interstitial H near the interface of GeO2 on Ge(001), 0.8 Å into the amorphous GeO2 from interface 1, bonded to 1 O at charge +1, bonded to 1 O at charge -1 by TASK (remark: one site in one model; one charge is only metastable; the H stays a proton, with its electrons on the stack's own atoms; the same calculation in HSE06 missed its lab check) -> thermodynamic transition level ε(+1/0) relative to the Ge valence band maximum 0.77 eV